DFT results

Formula, Symmetry, Case, Method, Result, experimental value
HgPdZr4, P4/mmm, -, DFT-PBEsol, bulk modulus B 123 GPa, -
ordered Sn0.6Ge0.4Te2, P-3m1, -, DFT (LDA), DOS near E_F (about ±0.4 eV) 0.663 states/eV per atom, -
ilmenite-type O3TiZn, -, +2.4% (0001) biaxial strain, SG4, static relative permittivity 30.2, "unstrained O3TiZn (R-3): static permittivity 21 (ceramic, microwave frequency)"
Cs2Li2SnO4, C2/m, -, PBEsol+D3(BJ), computed minimum direct band gap 2.874 eV, -